Calculations on a neutral C vacancy (next to 3 Hf and 3 W) in Hf2W2C3 [R-3m] (28-atom cell, from the pure elements) with SevenNet-0 (machine-learned potential) yield an E<sub>f</sub> of 0.92 eV.